First-principles data

| Formula | Space group | System | Functional | Remark | Result |
|---|---|---|---|---|---|
| Cu4Ni (101) | I4/mmm, No. 139 | film 5.0 angstroms in thickness | PBEsol | - | density of states within about 0.2 eV of the Fermi energy 0.730 states/eV per atom |
| Mg4Pt2Ga3 | - | (100) film, about 14 Å thick (on the ordered crystal's own axes), with Al for the outermost Mg | PBEsol | - | density of states within about 0.2 eV of the Fermi energy 0.351 states/eV per atom |
| CuGaZr4 (101) | P4/mcc, No. 124 | film 6.1 angstroms in thickness | PBEsol | - | density of states within about 0.2 eV of the Fermi energy 1.290 states/eV per atom |
| C2Hf4N3Zr (110) | I4mm, No. 107 | film 9.1 angstroms in thickness | HISS | - | density of states within about 0.2 eV of the Fermi energy 0.155 states/eV per atom |
| Ag3F2Se (010) | Immm, No. 71 | film 7.7 angstroms in thickness | TM | - | density of states within about 0.2 eV of the Fermi energy 0.252 states/eV per atom |
| C2UV (100) | Pnma, No. 62 | film 8.3 angstroms in thickness | PBEsol | - | density of states within about 0.2 eV of the Fermi energy 1.102 states/eV per atom; spin polarisation of the electronic states near the Fermi level 20.49 % |
| MoNb3Ru2 | P4/mmm, No. 123 | - | WC | doubtful | density of states within about 0.2 eV of the Fermi energy 0.788 states/eV per atom |
| GaPdRhZn (110) | F-43m, No. 216 | film 17.0 angstroms in thickness | vdW-DF3-opt1 | - | density of states within about 0.2 eV of the Fermi energy 0.397 states/eV per atom |